Simulation summary

formula  system  method  remark  preferred charge state in the p-type limit (Fermi level at the GaN VBM) [e]  stable charge q at the GaN conduction-band edge Fermi level position [e]
O on N's site with added H near the interface of Si3N4 on the polar faces of GaN  Ga-face GaN(0001)/Si3N4, interface no. 1, 1.4 Å on the GaN side  HISS  one site in one model; shallow levels aren't counted; its depth differs with its charge  2  0.00
Ga dangling bond (backed by three N) with added NH2 near the interface of HfO2 on GaN(0001)  Ga-face GaN(0001)/HfO2, interface no. 1, 0.7 Å on the GaN side  HISS  one site in one model; shallow levels aren't counted; a lower structure may be missing; the passivant also bonds to other atoms; its depth differs with its charge  2  0.00
Al2SiO5/GaN(0001) interface with a nearby oxygen vacancy  5.0 Å into a-Al2SiO5 from interface 1, Ga-face GaN(0001)/a-Al2SiO5, site bonded to 2 Al and 1 Si  TASK  one site in one model; shallow levels aren't counted; a lower structure may be missing  2  0.00
Ga-on-Si substitution near the SiO2/polar GaN interfaces  SiO2/GaN interface #2 (N-polar, (000-1)), 5.7 Å on the amorphous SiO2 side, bonded to 4 O  TASK  one site in one model; shallow levels aren't counted  0.00  -1